We ran DD-RSH-CAM on B3 beryllium sulfide ((111) biaxial strain, ε∥ = +1.5%, ε⊥ = 0) and found that its calculated E_gap is 4.59 eV. Measurements on unstrained BeS (F-43m) find a band gap of 5.5 eV. When MoCrB₄ in P6/mmm, #191 is calculated with PBEsol, the DOS near EF (about ±0.4 eV) is 0.581 states/eV per atom, the spin polarization near the Fermi level is 28.16 % and the max. atomic spin moment ms is 1.169 Bohr magnetons. When Ir₆MnTi in P6̄m2, #187 is calculated with rev-vdW-DF2 (remark: doubtful: it includes the strain energy of another functional's geometry), the formation enthalpy is -0.41 eV atom⁻¹. We ran BEEF-vdW on NiSiP₂ in P4̄m2, #115 (ordered variant in P4̄m2) and found that its DOS near EF (about ±0.4 eV) is 0.413 states/eV per atom. When germanium carbide (GeC) in P4̄m2, #115 is calculated with LDA+SOC, the DOS near EF (about ±0.2 eV) is 0.262 states/eV per atom. We ran r2SCAN on CuZn₃Hg₂Mg₂S₈ in Pm, #6 (with the lattice vectors of Mg₂Hg₂Zn₃CdS₈) and found that its mean distance to the closest neighbouring atom is 2.414 Å and its mean bond length between the Cu site and its 4 nearest neighbours is 2.371 Å. We ran PET-OMat-S+D3(BJ) (machine-learned potential) on In3Ga5Se5S3 in P3m1 and found that its elastic stiffness coefficient c44 is 9.84 GPa and its Poisson's ratio (Voigt–Reuss–Hill average) is 0.261. When TiZr₂Se₃Te₃ in P3m1, #156 is calculated with r²SCAN+rVV10, the DOS near EF (about ±0.2 eV) is 0.246 states/eV per atom. When Ba2IrPdIn4 in Amm2 is calculated with r2SCAN, the V/N is 26.8 Å³ per atom. When In₂Ge₂Te₇ in Fd3̄m, #227 is calculated with PBEsol, the V/N is 31.0 Å³ per atom. When C4H6AuF6N2P in Pa-3 (+1% uniaxial strain along [110]) is calculated with rVV10 (remark: doubtful), the directionally averaged hole effective mass (harmonic mean) is 4.930 m_0. We ran HSE06 on Au₂Ag₄Pd₃Mn₂ in C2/m, #12 (ferromagnetically ordered) and found that its calculated E_gap is 0.00 eV.